We ran HSE06 on NaBaP [P-62m] and found that its E_form is -0.9 eV per atom.